DFT results

β-Si3N4(0001) surface terminated with 6.0 NH2 and 6.0 NH per nm², band of the symmetric N-H stretch of weakly hydrogen-bonded NH2 bonded to Si (2 modes per cell) at the reacting site before the step N-H* + SiMe2(NMe2)2 → N-SiMe(NMe2)2* + CH4, cell area 1.5 nm²; r²SCAN+rVV10 (remark: such values missed their lab check in r2SCAN+rVV10; rough for a hydrogen-bonded group); anharmonic wavenumber (Morse estimate) 3339 cm-1
amorphous SiO2 with 4.1 OH per nm², band of the O-H stretch of hydrogen-bonded OH bonded to Si (the higher in wavenumber of 2 such; 2 modes per cell) at the reacting site after the step O-H* + SiMe3Cl → O-SiMe3* + HCl, 1.5 nm² cell; r²SCAN+rVV10 (remark: such values missed their lab check in r2SCAN+rVV10; one small patch, and a learned potential made the glass; the product may have lower forms; rough for a hydrogen-bonded group); anharmonic wavenumber (Morse estimate) 3376 cm-1